H_i point defect near the interface of a-ZrO₂ on a-Al₂O₃, 1.4 Å into the amorphous Al2O3 from interface 2, bonded to 1 O at charge +1, bonded to 1 Zr at charge -1 by TASK (remark: one site in one model; includes a wider rearrangement of the stack; its depth differs with its charge; the same calculation in HSE06 missed its lab check) => (+1/-1) charge transition level above the a-ZrO₂ VBM 3.42 eV